Crystal; Case; Theory; Remark; Result
clean GaAs(110) surface; "surface As atom (bonded to 3 Ga, and to Hf of the adsorbate; 0.2 Å below the adsorbate-free surface's top heavy atom; one of 2 alike) beside intact adsorbed HfCl4, at a coverage of 0.74/nm²"; PBEsol ΔSCF on r²SCAN+rVV10 geometries; its lab check passed, but had no case like this; ΔEB(As 3d5/2) relative to the substrate line -0.10 eV
hydroxylated (1̄11) face of monoclinic-phase HfO₂ bearing 2.3 terminal and 2.3 bridging OH groups per square nanometer; As atom (bonded to 3 H, and to Hf of the surface) of intact adsorbed AsH3, at a coverage of 0.76/nm²; r²SCAN ΔSCF on r²SCAN+rVV10 geometries; not checked against measurements; "shift in As 3d5/2 core ionisation energy relative to arsenic attached to 3 H in AsH₃ gas -0.80 eV; As 3d5/2 initial-state shift vs. As bound to 3 H in AsH₃(g) 0.74 eV; screening contribution to the As 3d5/2 binding energy shift with respect to As bound to 3 H atoms in gaseous AsH₃ -1.54 eV"